Calculated properties

Compound; Space group; Case; Theory; Result
tetragonal yttrium cobalt platinum silicide (Y2CoPt3Si4); #115; -; DFT-PBEsol; "DOS within ~0.2 eV of E_F 0.449 states/eV per atom; spin polarisation in the vicinity of the Fermi level 11.54 %; polycrystalline shear modulus in the Voigt-Reuss-Hill approximation 60.15 GPa; polycrystalline Young's modulus (Hill) 161.0 GPa; elastic modulus C11 238.4 GPa; elastic modulus C12 100.4 GPa"
tetragonal AsLu2O2; #139; -; SOGGA; DOS within ~0.2 eV of E_F 0.143 states/eV per atom
Zr3Co2Cu; P4/mmm; -0.5% biaxial strain in the (001) plane; DFT (r2SCAN); "DOS within ~0.2 eV of E_F 0.966 states/eV per atom; strain-induced change in total energy 0.692 meV/atom; mean in-plane normal stress in the tension-positive convention -0.953 GPa"
tetragonal Rh-Co-Ga compound RhCo4Ga5; #123; [001] axis strained by +1%, remaining dimensions unchanged; DFT (r2SCAN); "DOS within ~0.2 eV of E_F 0.416 states/eV per atom; spin polarisation in the vicinity of the Fermi level 30.15 %; maximum local spin moment 0.655 Bohr magnetons"
orthorhombic CuFO2; #20; -; vdW-DF-C09; DOS within ~0.2 eV of E_F 0.215 states/eV per atom
cubic iron titanium silicide (Fe4Ti3Si); #229; under an applied pressure of 15 GPa; mBEEF; DOS within ~0.2 eV of E_F 0.098 states/eV per atom
ScAlSi2; P-3m1; -; DFT (r2SCAN); DOS within ~0.2 eV of E_F 0.258 states/eV per atom
tetragonal Ta-Nb-Co-Mo compound TaNbCo4Mo2; #115; (001) biaxial strain, ε = +1.5%; DFT-PBEsol; "DOS within ~0.2 eV of E_F 1.313 states/eV per atom; strain-induced change in total energy 2.896 meV/atom; mean in-plane normal stress in the tension-positive convention 2.930 GPa"
rhombohedral magnesium copper phosphide (MgCu4P2); #166; -; hybrid DFT (HSE06); DOS within ~0.2 eV of E_F 0.096 states/eV per atom
tetragonal Y-Pd-Al compound YPdAl5; #123; [100] axis strained by +1%, remaining dimensions unchanged; hybrid DFT (HSE06); "DOS within ~0.2 eV of E_F 0.273 states/eV per atom; strain-induced change in total energy 1.212 meV/atom; uniaxial normal stress (compression negative) 1.987 GPa"
orthorhombic manganese tetraboride (MnB4); #71; (100) biaxial strain, ε = -1.2%; DFT-PBEsol; "DOS within ~0.2 eV of E_F 0.157 states/eV per atom; spin polarisation in the vicinity of the Fermi level -18.78 %; maximum local spin moment 0.510 Bohr magnetons; strain-induced change in total energy 5.204 meV/atom; mean in-plane normal stress in the tension-positive convention -9.770 GPa"
hexagonal La-Cd-Ga compound LaCdGa; #194; -; DFT-PBEsol; "DOS within ~0.2 eV of E_F 0.788 states/eV per atom; polycrystalline shear modulus in the Voigt-Reuss-Hill approximation 36.24 GPa; polycrystalline Young's modulus (Hill) 90.80 GPa; elastic modulus C11 135.7 GPa; elastic modulus C12 40.45 GPa; elastic modulus C13 46.40 GPa"